Q: What does r2SCAN+rVV10 give for a (10-12)-oriented SnB$_{2}$O$_{3}$F$_{2}$ surface [P31m]?
A: The surface energy is 0.68 J/m².